SevenNet-0 (machine-learned potential) gives KTlO2 [P-3m1] (remark: without LO-TO splitting) a top zone-centre optical mode of 377 cm⁻¹.
HSE06+D3(BJ) gives Nb4 S3 Se5 [#156] ([11̄00] axis strained uniaxially by -1.2%) a V/N of 19.6 Å³ per atom.
GGA-PBEsol gives RbAsH2 [Imm2] (remark: without LO-TO splitting) a top zone-centre optical mode of 2047 cm⁻¹.
PET-OMat-S (machine-learned potential) predicts that Al4 As1 P2 Sb1 [#160] has a bulk modulus K of 66 GPa.
PET-OMAD-S (machine-learned potential) predicts that Au1 La1 Si2 [#166] (remark: doubtful: it relaxed to a cell whose proportions differ from the given one's by over 8%) has a C44 of 33.70 GPa, a Poisson's ratio (Hill) of 0.354, a longitudinal acoustic velocity (polycrystalline average) of 3.718 km s⁻¹, a polycrystalline transverse sound velocity of 1.767 km s⁻¹ and a Debye temperature from elastic constants of 217.2 K.
GGA-PBEsol predicts that Se1 Zn1 [#194] has an electronic density of states near the Fermi level (within about 0.2 eV) of 0.158 states/eV per atom, an average electron speed at the Fermi level of 3.628 10⁵ m/s and an energy difference ΔE with respect to the zincblende phase of 271.6 meV atom⁻¹.
GGA-PBEsol gives Au2 Hf1 Mg1 [#225] a theoretical E_gap of 0.00 eV.
optB86b-vdW predicts that CoTe [P63/mmc] has an electronic density of states near the Fermi level (within about 0.2 eV) of 0.854 states/eV per atom and an average electron speed at the Fermi level of 3.539 10⁵ m/s.
HSE06 hybrid DFT predicts that Al2 As5 In3 [#119] (lattice fixed to that of In₃Al₂P₅) has a theoretical min. direct gap of 1.666 eV.
SevenNet-0 (machine-learned potential) gives SnPb4S2Te3 [Cm] a heat of formation of -0.44 eV per atom.
r2SCAN meta-GGA gives Rb2CsKAg4S4 [C2/m] a harmonic mean of the directional hole effective masses of 0.263 m0.
r2SCAN+rVV10 predicts that Co1 O2 S1 Si1 [#26] (under an applied pressure of 4 GPa) has a largest atomic spin magnetic moment of 1.003 μ_B.
HSE06 hybrid DFT predicts that Cd1 Ge1 Li2 S3 Se1 [#8] has a V/N of 22.0 Å³ per atom.
r2SCAN meta-GGA gives Cd4SnS5 [I4/mmm] a ρ_calc of 5.748 g/cm³, a mean nearest-neighbour distance of 2.710 Å, an a-axis lattice constant of 3.909 Å, a c-axis lattice parameter of 27.56 Å and a mean Cd-site bond distance (CN = 6) of 2.755 Å.
TM predicts that TiPtSi [F-43m] has a V/N of 16.6 Å³ per atom.
PET-OMat-S (machine-learned potential) predicts that Ca1 P1 Zn1 [#12] has a V/N of 21.5 Å³ per atom.
vdW-DF-cx gives WP2 [C2/m] an electronic density of states near the Fermi level (within about 0.2 eV) of 0.288 states/eV per atom.
r2SCAN meta-GGA predicts that B2 Ga1 In1 P4 [#38] (remark: without LO-TO splitting) has a top zone-centre optical mode of 668 cm⁻¹.
PET-MAD-S 1.6+D3(BJ) (machine-learned potential) gives LiTaRuPb [F-43m] a V/N of 15.8 Å³ per atom.
DFT-LDA gives Cu1 V3 Zn1 [#107] a V/N of 12.4 Å³ per atom.
DFT-LDA predicts that Cu2 Mg3 [#164] has an electronic density of states near the Fermi level (within about 0.2 eV) of 0.463 states/eV per atom.
r2SCAN+rVV10 predicts that Hf1 O8 Sn3 [#71] (remark: doubtful: it includes the strain energy of another functional's geometry) has a heat of formation of -2.46 eV per atom.
SevenNet-l3i5 (machine-learned potential) predicts that N4 Ru2 Ti1 Zr1 [#47] has a softest optical mode frequency at q = 0 (negative if unstable) of -266.7 cm⁻¹.
r2SCAN-L gives C2 Ga1 Sn1 V4 [#187] a V/N of 12.6 Å³ per atom.